Formula	System	Method	Result
first transition state in the aqueous cleavage of the Si-N bond of Si(NH2)2-NH in the ring Si(NH2)2NH(SiH2NH)2 (a cluster model of silicon nitride) by acid hydrolysis with H3O⁺	3 further explicit waters, etchant at 1 mol/L, associative path; at this point: Si-O forms	ωB97M-V/SMD//B3LYP-D4	Si-N Wiberg bond order (bond to the leaving group) 0.79; intrinsic atomic orbital charge on the central Si 1.74 e; intrinsic atomic orbital charge on the leaving N -1.19 e; Si-O Wiberg bond order (forming bond) 0.20
sixth transition state in the aqueous cleavage of the Si-N bond of Si(NH2)2F-NHSiH3 (a cluster model of silicon nitride) by acid hydrolysis with H3O⁺	3 further explicit waters, etchant at 1 mol/L, associative path; at this point: Si-N breaks	ωB97M-V/SMD//B3LYP-D4	Si-N Wiberg bond order (bond to the leaving group) 0.09; intrinsic atomic orbital charge on the central Si 1.89 e; intrinsic atomic orbital charge on the leaving N -1.01 e